Simulation summary

Q: What does hybrid DFT (HSE06) give for a silicon dangling bond back-bonded to three silicon atoms near the interface of HfSiO4 with Si(001) (0.5 Å into the Si from interface 2, the lower (001) face of Si against HfSiO4, total charge 0, reaction: Si-H + H′2 → Si-H′ + HH′) (remark: one path at one site in one model; this method missed its lab check)?
A: The barrier for the forward reaction is 2.45 eV, the energy of the transition state relative to the final state is 2.48 eV and the reaction energy is -0.04 eV.